monoclinic Ca3MgV12O32 (C2/m) | hybrid DFT (HSE06) | calculated band gap 2.48 eV
La3Rh2 (R-3) | DFT (r2SCAN) | calculated band gap 0.00 eV